{"compound": "Nb3Mo3Al2C4", "space_group": "P3m1", "method": "PET-MAD-S 1.6 (machine-learned potential)", "shear modulus (VRH average) [GPa]": 118.1, "Hill-averaged Young's modulus [GPa]": 294.0, "c11 [GPa]": 323.9, "c12 [GPa]": 106.8, "c13 [GPa]": 133.7, "c33 [GPa]": 333.8}
{"compound": "CaSnP₂O₈", "space_group": "C2/m", "method": "MACE-MPA-0 (machine-learned potential)", "shear modulus (VRH average) [GPa]": 48.95, "Hill-averaged Young's modulus [GPa]": 119.5, "νH": 0.221, "vL (polycrystal) [km s⁻¹]": 6.132, "transverse acoustic velocity vT in polycrystalline form [km s⁻¹]": 3.670, "Debye temperature from elastic wave velocities [K]": 510.6}
{"compound": "RhCu₅", "space_group": "R32", "method": "PET-OMAD-S (machine-learned potential)", "shear modulus (VRH average) [GPa]": 51.70, "Hill-averaged Young's modulus [GPa]": 140.9, "c11 [GPa]": 249.1, "c12 [GPa]": 155.6, "c13 [GPa]": 110.0, "c33 [GPa]": 293.6}
{"compound": "LaYRuPd", "space_group": "F4̄3m", "method": "PET-OMat-S (machine-learned potential)", "shear modulus (VRH average) [GPa]": 19.09, "Hill-averaged Young's modulus [GPa]": 53.35, "c11 [GPa]": 119.0, "c12 [GPa]": 69.90, "c44 [GPa]": 16.13, "νH": 0.397}
{"compound": "BaAu2Te2", "space_group": "P-3m1", "method": "rev-vdW-DF2", "shear modulus (VRH average) [GPa]": 14.51, "Hill-averaged Young's modulus [GPa]": 38.90, "c11 [GPa]": 103.3, "c12 [GPa]": 53.37, "c13 [GPa]": 21.78, "c33 [GPa]": 35.71}
{"compound": "zinc-blende MgSe", "system": "at 1.5 gigapascals", "method": "PET-OMAD-S (machine-learned potential)", "shear modulus (VRH average) [GPa]": 10.96, "Hill-averaged Young's modulus [GPa]": 30.77, "c11 [GPa]": 61.03, "c12 [GPa]": 49.59, "c44 [GPa]": 16.90, "νH": 0.404}
{"compound": "Sc₂B₃N₅", "space_group": "Imm2", "method": "MACE-MPA-0 (machine-learned potential)", "shear modulus (VRH average) [GPa]": 150.0, "Hill-averaged Young's modulus [GPa]": 370.6, "νH": 0.235, "vL (polycrystal) [km s⁻¹]": 10.63, "transverse acoustic velocity vT in polycrystalline form [km s⁻¹]": 6.255, "Debye temperature from elastic wave velocities [K]": 1018}
{"compound": "KCdP", "space_group": "P6̄m2", "method": "PET-OMAD-S (machine-learned potential)", "shear modulus (VRH average) [GPa]": 17.63, "Hill-averaged Young's modulus [GPa]": 44.40, "c11 [GPa]": 91.82, "c12 [GPa]": 38.52, "c13 [GPa]": 7.85, "c33 [GPa]": 33.06}
{"compound": "TaVMoCu", "space_group": "F4̄3m", "method": "PET-OMat-S (machine-learned potential)", "shear modulus (VRH average) [GPa]": 33.37, "Hill-averaged Young's modulus [GPa]": 94.10, "c11 [GPa]": 193.0, "c12 [GPa]": 164.8, "c44 [GPa]": 58.64, "νH": 0.410}
{"compound": "Cd₂ZnSe₂Te", "space_group": "I4̄m2", "method": "PET-OMat-S (machine-learned potential)", "shear modulus (VRH average) [GPa]": 16.59, "Hill-averaged Young's modulus [GPa]": 44.16, "c11 [GPa]": 72.10, "c12 [GPa]": 21.98, "c13 [GPa]": 36.31, "c33 [GPa]": 59.31}
{"compound": "MgCd₃S₂Se₂", "space_group": "Fmm2", "method": "MACE-MPA-0+D3(BJ) (machine-learned potential)", "shear modulus (VRH average) [GPa]": 12.65, "Hill-averaged Young's modulus [GPa]": 35.01, "νH": 0.384, "vL (polycrystal) [km s⁻¹]": 3.822, "transverse acoustic velocity vT in polycrystalline form [km s⁻¹]": 1.656, "Debye temperature from elastic wave velocities [K]": 187.3}
{"compound": "YInOSe₂", "space_group": "P4/nmm", "method": "DFT-r2SCAN", "shear modulus (VRH average) [GPa]": 35.10, "Hill-averaged Young's modulus [GPa]": 91.47, "c11 [GPa]": 138.5, "c12 [GPa]": 49.34, "c13 [GPa]": 49.79}
{"compound": "ordered CdSe₀.₂Te₀.₈", "space_group": "I4̄m2", "method": "PET-OMat-S (machine-learned potential)", "shear modulus (VRH average) [GPa]": 13.89, "Hill-averaged Young's modulus [GPa]": 36.91, "c11 [GPa]": 58.33, "c12 [GPa]": 18.88, "c13 [GPa]": 30.42, "c33 [GPa]": 46.90}
{"compound": "BaPtAs₂O₈", "space_group": "C2/m", "method": "DFT-PBEsol", "shear modulus (VRH average) [GPa]": 29.93, "Hill-averaged Young's modulus [GPa]": 77.34, "νH": 0.292, "vL (polycrystal) [km s⁻¹]": 4.166, "transverse acoustic velocity vT in polycrystalline form [km s⁻¹]": 2.258}
{"compound": "Na₂Li₂ZrO₄", "space_group": "C2/m", "method": "PET-OMat-S (machine-learned potential)", "shear modulus (VRH average) [GPa]": 49.96, "Hill-averaged Young's modulus [GPa]": 121.2, "νH": 0.213, "vL (polycrystal) [km s⁻¹]": 6.541, "transverse acoustic velocity vT in polycrystalline form [km s⁻¹]": 3.949, "Debye temperature from elastic wave velocities [K]": 561.8}
{"compound": "Ba₃HfTi₂O₉", "space_group": "P3̄m1", "method": "SevenNet-0 (machine-learned potential)", "shear modulus (VRH average) [GPa]": 96.98, "Hill-averaged Young's modulus [GPa]": 242.2, "c11 [GPa]": 295.0, "c12 [GPa]": 97.95, "c13 [GPa]": 92.01, "c33 [GPa]": 292.7}
{"compound": "RbKCdO2", "space_group": "I4mm", "method": "PET-MAD-S 1.6 (machine-learned potential)", "shear modulus (VRH average) [GPa]": 13.17, "Hill-averaged Young's modulus [GPa]": 34.70, "c11 [GPa]": 42.88, "c12 [GPa]": 18.48, "c13 [GPa]": 22.96, "c33 [GPa]": 87.78}
{"compound": "AuAl₆Si₂", "space_group": "P6̄2m", "method": "MACE-MPA-0 (machine-learned potential)", "shear modulus (VRH average) [GPa]": 17.24, "Hill-averaged Young's modulus [GPa]": 48.63, "c11 [GPa]": 120.6, "c12 [GPa]": 83.56, "c13 [GPa]": 73.39, "c33 [GPa]": 114.9}
{"compound": "HgAg₂SiS₄", "space_group": "I4̄2m", "method": "DFT-PBEsol", "shear modulus (VRH average) [GPa]": 17.95, "Hill-averaged Young's modulus [GPa]": 49.50, "c11 [GPa]": 83.21, "c12 [GPa]": 60.53, "c13 [GPa]": 60.51}
{"compound": "IrGa₂", "space_group": "Immm", "method": "MACE-MPA-0 (machine-learned potential)", "shear modulus (VRH average) [GPa]": 51.57, "Hill-averaged Young's modulus [GPa]": 139.3, "νH": 0.351, "vL (polycrystal) [km s⁻¹]": 4.256, "transverse acoustic velocity vT in polycrystalline form [km s⁻¹]": 2.040, "Debye temperature from elastic wave velocities [K]": 278.1}
{"compound": "Mg3NSb", "space_group": "Pm-3m", "method": "DFT-r2SCAN", "shear modulus (VRH average) [GPa]": 68.91, "Hill-averaged Young's modulus [GPa]": 163.7, "c11 [GPa]": 160.2, "c12 [GPa]": 50.89, "c44 [GPa]": 80.45, "highest phonon frequency at q = 0 for the cell used in the calculation [cm⁻¹]": 461.8}
{"compound": "MgAgGaTe₃", "space_group": "Cm", "method": "PET-OMat-S (machine-learned potential)", "shear modulus (VRH average) [GPa]": 13.57, "Hill-averaged Young's modulus [GPa]": 36.26, "νH": 0.336, "vL (polycrystal) [km s⁻¹]": 3.333, "transverse acoustic velocity vT in polycrystalline form [km s⁻¹]": 1.658, "Debye temperature from elastic wave velocities [K]": 173.1}
{"compound": "Ga3BN4", "space_group": "P-43m", "method": "DFT-r2SCAN", "shear modulus (VRH average) [GPa]": 146.8, "Hill-averaged Young's modulus [GPa]": 363.3, "highest phonon frequency at q = 0 for the cell used in the calculation [cm⁻¹]": 748.4, "ΔE_mix vs. F4̄3m BN and F4̄3m GaN [meV per atom]": 205.3, "νH": 0.237, "HV (empirical estimate) [GPa]": 22.17}
{"compound": "LaNiSn₂Ge", "space_group": "I4mm", "method": "MACE-MPA-0 (machine-learned potential)", "shear modulus (VRH average) [GPa]": 25.06, "Hill-averaged Young's modulus [GPa]": 67.07, "c11 [GPa]": 112.0, "c12 [GPa]": 49.09, "c13 [GPa]": 48.69, "c33 [GPa]": 105.0}